- Al₀.₂₅Ga₀.₇₅N with Si₃N₄ films on its polar faces, N atom (bonded to 2 Al at 1.88 to 1.97 Å, 1 Si at 1.93 Å and 1 Ga at 2.12 Å; 3.3 Å from the defect's centre; 0.4 Å into the Al0.25Ga0.75N from the interface at the N face (000-1) of Al0.25Ga0.75N) at an N vacancy (charge +1; 3.3 Å into the Al0.25Ga0.75N from the interface at the N face (000-1) of Al0.25Ga0.75N) in a stack: r2SCAN ΔSCF on HSE06 geometries (remark: atoms' shifts narrowly missed their lab check; one small model of the interface) N 1s BE shift (reference: mean line position inside defect-free Al₀.₂₅Ga₀.₇₅N) 1.00 eV
- hydroxylated anatase TiO₂(001) surface (4.7 terminal OH/nm²), N atom (bonded to 3 C, and to Ti of the surface) of intact adsorbed NEt3, surface coverage 0.78 nm⁻²: HSE06 ΔSCF on r2SCAN+rVV10 geometries (remark: not checked against measurements; the real surface's full reconstruction is left out; at best metastable, as a reacted form is lower) core-level N 1s binding-energy shift (relative to N bonded to 3 C in gaseous NEt3) 0.45 eV
- Si3N4 on the polar faces of GaN, N atom (bonded to 1 H at 1.02 Å and 2 Si at 1.71 to 1.75 Å; 3.2 Å from the defect's centre; 2.2 Å into the amorphous Si3N4 from the interface at the N face (000-1) of GaN) at an N vacancy (charge +3; 5.3 Å into the amorphous Si3N4 from the interface at the N face (000-1) of GaN) in a stack: PBEsol ΔSCF on HSE06 geometries (remark: atoms' shifts narrowly missed their lab check; one small model of the interface; includes a wider rearrangement of the stack) defect-induced shift in the N 1s binding energy of the same atom 0.50 eV, N 1s chemical shift due to initial-state effects, relative to the same atom in the defect-free system 0.25 eV, core-hole screening contribution to the N 1s shift with respect to the same atom in the absence of the defect 0.25 eV
- α-cristobalite SiO2(101) with 2.4 OSiMe3 and 2.4 OH per nm², N atom (in a molecule with no bond to the surface; bonded to 3 C; one of 2 alike) of intact adsorbed 1,3-dimethylimidazol-2-ylidene, coverage 0.61 per nm²: HSE06 ΔSCF on r2SCAN+rVV10 geometries (remark: not checked against measurements; one of several forms of this termination) core-level N 1s binding-energy shift relative to N bonded to 3 C in gaseous IMe 0.11 eV
- (111) surface of iridium with 25% of its fcc hollows occupied by oxygen in a 2×2 superstructure, N atom (in C3CoNO4; bonded to O and Co, and to Ir of the surface) of reacted Co(CO)3(NO) (split into C2CoNO3 (on Ir) and CO (on Ir and O)), surface coverage 0.98 nm⁻²: RPBE ΔSCF on r2SCAN+rVV10 geometries (remark: not checked against measurements; other products may be lower) N 1s CLS with the bare substrate's work function added, vs. gaseous Co(CO)₃(NO) (N site bonded to O and Co) -2.76 eV
- clean AlN(10-10) surface, N atom (in C6H14N; bonded to 2 C, and to Al of the surface) of the adsorbed product of the step SiH3(NiPr2) → SiH3* + NiPr2*, surface coverage 1.08 nm⁻²: r2SCAN ΔSCF on r2SCAN+rVV10 geometries (remark: not checked against measurements; the product may have lower forms) N 1s binding energy shift relative to N bonded to 2 C and Si in gas-phase SiH₃(NiPr₂) -1.01 eV, ΔEi of the N 1s level w.r.t. N bonded to 2 C and Si in gaseous SiH₃(NiPr₂) 0.52 eV, ΔEFS for N 1s relative to N bonded to 2 C and Si in gaseous SiH₃(NiPr₂) -1.53 eV